Crystal & Space group & Case & Theory & Computed band gap [eV] & observed \\
\hline
trigonal YAgTe2 & P3m1, no. 156 & - & r2SCAN+rVV10 & 1.3 & - \\
Ti6Nb2N8Te & Cmmm & no spin & r²SCAN & 0.0 & - \\
tetragonal PdSe & P4_2/m, no. 84 & - & HSE & 0.3 & band gap 0.2 eV (thermal gap) \\
malayaite (CaSnSiO5) & - & - & r2SCAN+rVV10 & 4.3 & - \\